Computed values

According to DFT-r2SCAN, PdRh3Co6 (Amm2) has an electronic DOS in a window of about ±0.4 eV centered on the Fermi energy of 1.013 states/eV per atom, a spin polarization around the Fermi energy of -47.43 % and a max. atomic spin moment ms of 2.030 Bohr magnetons.
At the PET-OMat-S (machine-learned potential) level, B19 TiPt (Pmma) (+1.12% shear strain between [100] and [010]) (remark: without LO-TO splitting) shows a highest-frequency Γ mode without LO–TO splitting of 238 cm⁻¹.